Computed values

Task: estimate the PET-OMat-S (machine-learned potential) result for tetragonal Ag₂CoNiAl₄ (space group P4mm, no. 99).
Answer: VRH shear modulus G 31.71 GPa, VRH Young's modulus 86.98 GPa, elastic modulus C11 164.4 GPa, elastic modulus C12 88.43 GPa, elastic modulus C13 99.37 GPa and elastic modulus C33 123.2 GPa

Task: estimate the SevenNet-l3i5 (machine-learned potential) result for NbPt (space group P4/nmm).
Answer: VRH shear modulus G 26.21 GPa, VRH Young's modulus 75.61 GPa, elastic modulus C11 227.8 GPa, elastic modulus C12 218.4 GPa, elastic modulus C13 194.8 GPa and elastic modulus C33 324.4 GPa